First-principles data

## rhombohedral Y4CN(0001) surface in R-3m
the study of adsorption in HSE06 (starting from r2SCAN's structures) results
nitrogen adsorption energy calculated with the HSE06 hybrid functional: -2.51 eV